Q: What does r2SCAN+rVV10 give for the ligand transfer F* + Si(CH3)4 → CH3* + SiF(CH3)3, which hands CH3 to a top Sc atom (originally bonded to 6 F) on six-coordinated surface site of ScF3(100) (1.62 nm² cell)?
A: The length of the newly formed C-Sc bond in the product is 2.35 Å.